Computed values

With r²SCAN+U, we obtain for a V(O)⁰ center in double perovskite Ba₂CoWO₆ (O-rich) a defect formation energy of 5.9 eV.